Simulation summary

We ran PBE on AgAl<sub>2</sub>Pd (Fm-3m) (remark: without LO-TO splitting) and found that its maximum zone-center phonon frequency (no LO-TO splitting) is 242 1/cm.
When GeNi<sub>2</sub>Si (Pmm2) is calculated with PET-OMat-S (machine-learned potential), the ΔE<sub>f</sub> is -0.30 eV/atom.
We ran LDA on K<sub>2</sub>Li<sub>8</sub>NbO<sub>10</sub>Ta (P1) (+1.6% biaxial strain in the (010) plane, other dimensions held) (remark: doubtful) and found that its hole conductivity effective mass (directional harmonic mean) is 2.224 m0.
When AlGaInN<sub>3</sub> (P3m1) is calculated with LDA, the electron effective mass m* is 0.26 m0.
When Al3P2As (Cm) is calculated with RPBE (remark: doubtful: it includes the strain energy of another functional's geometry), the ΔE relative to the Imm2 configuration is 1.915 meV/atom.
We ran MACE-MPA-0 (machine-learned potential) on PbSi<sub>6</sub>Sn (R3m) and found that its ΔE<sub>f</sub> is 0.21 eV/atom.
When O<sub>5</sub>Rb<sub>2</sub>Sn<sub>2</sub> (P4/mmm) is calculated with optB88-vdW, the volume is 17.1 A^3/atom.
We ran Stillinger-Weber (force field) on a 2D sheet of Mo<sub>2</sub>SSe<sub>3</sub> (-1.5% uniaxial strain along a shortest lattice vector) and found that its strain energy is 2.196 meV/atom and its uniaxial stress as force per unit width (positive for tension) is -1.531 N/m.